* (103) SrCu₂S₂ surface (space group I4₁/amd, no. 141): r²SCAN surface energy σ 0.5 J/m^2
* (111) GaGeO₃ surface (space group P2₁/c, no. 14): r²SCAN surface energy σ 0.6 J/m^2
* (101̄1) La₂Ni₁₆Ga surface (space group R3m, no. 160): r²SCAN surface energy σ 1.8 J/m^2
* (210) Fe₁₃Ge₃ surface (space group Pm3̄m, no. 221): r²SCAN surface energy σ 2.0 J/m^2